monoclinic cesium iridium oxide (Cs4IrO4) in #12 by DFT (r2SCAN) -> electron effective mass 5.00 m_e
monoclinic calcium manganese niobium oxide (Ca2MnNbO6) in #14 by r²SCAN+U -> formation energy -3.01 eV/atom
Y4IrTe2Se in P2/m by r²SCAN+rVV10 (remark: metallic, and in good metals electrons carry most of the heat) -> bulk over shear modulus 1.86, longitudinal sound speed 4.14 km/s, transverse sound speed 2.31 km/s, mean sound speed 2.58 km/s, Debye temperature 256 K, minimum lattice thermal conductivity 0.54 W/(m K)
monoclinic rubidium copper hafnium selenide (RbCuHfSe3) in #11 by r²SCAN+rVV10 -> field gradient Vzz (Rb) -3.38 ×10²¹ V/m², field gradient's asymmetry (Rb) 0.44, quadrupole coupling size (Rb) 10.9 MHz, highest NQR line (Rb) 5.64 MHz, field gradient Vzz (Cu) 2.12 ×10²¹ V/m², field gradient's asymmetry (Cu) 0.07
monoclinic Sc4GaTeSe2 in #10 by DFT (r2SCAN) -> permittivity at 633 nm (ε1) 0.86, permittivity at 633 nm (ε2) 11
triclinic Au2InSbSe4 in #1 by r²SCAN+rVV10 -> elastic constant (C11) 28.3 GPa, elastic constant (C12) 21.1 GPa, elastic constant (C13) 16.8 GPa, elastic constant (C22) 47.7 GPa, elastic constant (C23) 24.4 GPa, elastic constant (C33) 27.6 GPa
tetragonal Hf2FeCoRh2Al2 in #115 by DFT (r2SCAN) -> states at the Fermi level per eV per atom of its element (Hf 5d) 0.15, states at the Fermi level per eV per atom of its element (Fe 3d) 0.13, states at the Fermi level per eV per atom of its element (Co 3d) 0.17, states at the Fermi level per eV per atom of its element (Rh 4d) 0.15, states at the Fermi level per eV per atom of its element (Al 3p) 0.12
orthorhombic intermetallic Y3Ag3Ga8 in #71 by DFT (r2SCAN) -> mean Bader basin volume (Y) 16.4 Å³, mean Bader basin volume (Ag) 19.9 Å³, mean Bader basin volume (Ga) 19.3 Å³
tetragonal intermetallic Y2Rh3PdGa4 in #115 by DFT (r2SCAN) -> field gradient Vzz (Y) 2.87 ×10²¹ V/m², field gradient's asymmetry (Y) 0.29, field gradient Vzz (Pd) 7.81 ×10²¹ V/m², field gradient's asymmetry (Pd) 0.00, quadrupole coupling size (Pd) 125 MHz, highest NQR line (Pd) 37.4 MHz
monoclinic Os2O3F7 in #14 by r²SCAN+rVV10 -> mean Bader basin volume (Os) 10.0 Å³, mean Bader basin volume (O) 14.1 Å³, mean Bader basin volume (F) 13.3 Å³
monoclinic potassium cobalt sulfide (KCo5S8) in #12 by DFT (r2SCAN) -> bulk modulus 84 GPa
orthorhombic intermetallic LaNiAl in #62 by DFT (r2SCAN) -> mean Bader charge (La) 1.16 e, mean Bader charge (Ni) -1.71 e, mean Bader charge (Al) 0.55 e
monoclinic lead gallium bromide (PbGa2Br8) in #12 by hybrid DFT (HSE06) -> calculated band gap 4.14 eV
rhombohedral intermetallic Y3Ni8Rh in #166 by DFT (r2SCAN) -> mean Bader charge (Y) 1.61 e, mean Bader charge (Ni) -0.46 e, mean Bader charge (Rh) -1.19 e
monoclinic K2NaCo(CN)6 in #14 by DFT (r2SCAN) -> electron density of states mass 22 m_e, effective density of conduction states at 300 K 2.6e+21 per cm³, distance to the next conduction band 0.00 eV, hole mass 12 m_e, hole density of states mass 11 m_e, effective density of valence states at 300 K 9.1e+20 per cm³
monoclinic AsSCl in #14 by r²SCAN+rVV10 shifted to the HSE06 gap -> refractive index at 589 nm (at 7° from a) 2.32, refractive index at 589 nm (nearly perpendicular to the ab plane) 2.53, refractive index at 589 nm (along b) 2.55
tetragonal intermetallic YPd4AuAl2 in #139 by DFT (r2SCAN) -> absorption of a small sphere in water (400 to 700 nm) 15 μm²/μm³, absorption of a small sphere in water (700 to 1350 nm) 5.9 μm²/μm³
trigonal WMo3Se2S6 in #156 by r²SCAN+rVV10 -> field gradient Vzz (W) -18.4 ×10²¹ V/m², field gradient's asymmetry (W) 0.00
monoclinic TlNpO(PO4) in #15 by r²SCAN+U -> site moments (Np) 2.52 μB
tetragonal strontium rhodium platinum germanide (Sr2RhPt3Ge4) in #115 by DFT (r2SCAN) -> density 9.90 g/cm³
Ba2SrFeO6 in Fm-3m by r²SCAN+U -> log moment slope with log volume 0.26, hydrostatic bulk modulus 110 GPa
monoclinic Ba3O2Cl2 in #12 by r²SCAN+rVV10 -> energy above hull 59 meV/atom, cohesive energy 5.03 eV/atom, density 4.09 g/cm³
Li3Fe(BO3)2 in P-1 by r²SCAN+U -> hole mass (at 9° from [1−10]) 7.7 m_e, hole mass (at 24° from [11−1]) 30 m_e
monoclinic potassium zinc tin telluride (KZnSnTe3) in #11 by r²SCAN+rVV10 -> states at the Fermi level 0.30 per eV per atom
orthorhombic magnesium cobalt hydride (Mg2CoH4) in #63 by r²SCAN shifted to the HSE06 gap -> refractive index at 589 nm (along a) 2.80, refractive index at 589 nm (along b) 3.56, refractive index at 589 nm (along c) 3.58
orthorhombic calcium diselenite (CaSe2O5) in #60 by DFT (r2SCAN) -> bulk modulus 45 GPa
TaRuPdPt in Pmmm by DFT (r2SCAN) -> electrons per atom (filled shells, Pt 5d) 8.8, band centre from the Fermi level (filled shells, Pt 5d) -4.14 eV
K2ThRe2N6 in C2/m by DFT (r2SCAN) -> calculated least direct gap 1.81 eV, calculated band gap with spin-orbit coupling 1.50 eV
Ba3MgSb2O9 in P-3m1 by DFT (r2SCAN) -> field gradient Vzz (Mg) -0.198 ×10²¹ V/m², field gradient's asymmetry (Mg) 0.00, quadrupole coupling size (Mg) 0.955 MHz, highest NQR line (Mg) 0.286 MHz, field gradient Vzz (Sb) 5.40 ×10²¹ V/m², field gradient's asymmetry (Sb) 0.00
tetragonal intermetallic Co2PdPt3 in #123 by DFT (r2SCAN) -> elastic constant (C11) 436 GPa, elastic constant (C12) 97.2 GPa, elastic constant (C13) 175 GPa, elastic constant (C33) 309 GPa, elastic constant (C44) 104 GPa, elastic constant (C66) 50.1 GPa
tetragonal SrBeAsF in #129 by r²SCAN shifted to the HSE06 gap -> refractive index at long wavelengths 2.52, electronic permittivity 6.33, refractive index at 589 nm 2.72, birefringence at long wavelengths 0.253, birefringence at 589 nm 0.372, onset of direct absorption at 1 per μm 2.69 eV
RbTl2VSe4 in I-42m by r²SCAN+rVV10 -> electrons per atom (filled shells, Rb 4p) 6.0, band centre from the valence band top (filled shells, Rb 4p) -10.28 eV, electrons per atom (filled shells, Tl 6s) 1.8, band centre from the valence band top (filled shells, Tl 6s) -4.06 eV, electrons per atom (filled shells, Tl 6p) 1.1, electrons per atom (filled shells, V 3d) 3.7